Calculated properties

With DD-r2SCANH, we obtain for HfIrLiPb (space group F4̄3m, cubic) a theoretical minimum direct energy gap of 1.511 eV.
With DD-PBE0, we obtain for RbNa2SbSeS3 (space group Cm) a theoretical minimum direct energy gap of 4.010 eV.
With r2SCANh, we obtain for ILaN₂Sn (space group P2₁/m, monoclinic) (at a pressure of 2 GPa) a theoretical minimum direct energy gap of 2.492 eV.
Calculations on HgTe₂Zn (space group Pmn2₁, orthorhombic) (at a pressure of 1 GPa) with HSE06 yield a theoretical minimum direct energy gap of 0.939 eV.
Calculations on BaCa₂O₂SrTe₂ (space group P3m1, trigonal) with HSE06 yield a theoretical minimum direct energy gap of 2.741 eV.
With HSE06, we obtain for CsSe₄TlY₂ (space group P6̄m2, hexagonal) (uniaxially strained by +0.5% along [0001]) a theoretical minimum direct energy gap of 3.040 eV.
When Ga0.25Al0.75As (alloy, F-43m) is measured, the smallest direct gap is 2.42 eV (300 K, Schottky barrier photoresponse). With PBEsol, we obtain for Al₃As₄Ga (space group Cm, monoclinic) a theoretical minimum direct energy gap of 0.998 eV.
Calculations on Rb3Al2GaBi3H3 (space group R3) (+1% uniaxial strain along [1-100]) with GW (G0W0@r2SCAN) yield a theoretical minimum direct energy gap of 0.968 eV.
Calculations on PtSiTi (space group F4̄3m, cubic) (at a pressure of 3 GPa) with DSH yield a theoretical minimum direct energy gap of 2.571 eV.
Calculations on HfSn3S3Se5 (space group P3m1) with HSE06+D3(BJ) yield a theoretical minimum direct energy gap of 1.524 eV.
With mBJ, we obtain for C₃GeSi₄ (space group I4̄2m, tetragonal) (uniaxially strained by +1% along [110]) a theoretical minimum direct energy gap of 0.759 eV.
With HSE06, we obtain for Rb₂S₄SnSr (space group I4̄2m, tetragonal) (in the K₂SrSnS₄ lattice) a theoretical minimum direct energy gap of 3.482 eV.
Calculations on K₄S₅Se (space group Cm, monoclinic) with DD-RSH-CAM yield a theoretical minimum direct energy gap of 3.171 eV.
With PBEsol, we obtain for CrN2 (space group P63/mmc) a theoretical minimum direct energy gap of 0.825 eV.
Calculations on BiMg₂PRb₂ (space group P4mm, tetragonal) (in the K₂Mg₂PBi lattice) with B3PW91 yield a theoretical minimum direct energy gap of 2.022 eV.
With PBE0, we obtain for Ca₂O₈Zr₃ (space group C2/m, monoclinic) a theoretical minimum direct energy gap of 6.372 eV, a modulus of rigidity (Hill average) of 52.61 GPa, a VRH Young's modulus of 137.9 GPa, a Poisson's ratio (Hill) of 0.311, an isotropic aggregate VP of 6.667 km s⁻¹ and a transverse wave speed cT in a polycrystalline solid of 3.494 km s⁻¹.
Calculations on In3Ga3P5As (space group P3m1) with rSCAN yield a theoretical minimum direct energy gap of 0.601 eV.
With HSE06, we obtain for Ag₂CsNaSe₂ (space group P3̄m1, trigonal) a theoretical minimum direct energy gap of 1.075 eV.
With HSE06+D3(BJ), we obtain for C₂GeSi (space group P6̄m2, hexagonal) (uniaxially strained by +0.5% along [11̄00]) a theoretical minimum direct energy gap of 2.420 eV.
With revM11, we obtain for AgHg2InTe4 (space group I-42m) a theoretical minimum direct energy gap of 4.047 eV.
With BLYP, we obtain for InN₂Sc (space group C2/m, monoclinic) (uniaxially strained by -1.2% along [001]) a theoretical minimum direct energy gap of 1.431 eV.
Calculations on AsSeCl (space group P3m1) (-1.5% biaxial strain in the (0001) plane) with r2SCAN+D3(BJ) yield a theoretical minimum direct energy gap of 1.476 eV.
With DD-r2SCANH, we obtain for Ga₂Li₂S₃Se (space group C2, monoclinic) a theoretical minimum direct energy gap of 4.658 eV.
Calculations on sodium diselenide (space group P1̄, triclinic) with HSE06 yield a theoretical minimum direct energy gap of 2.048 eV.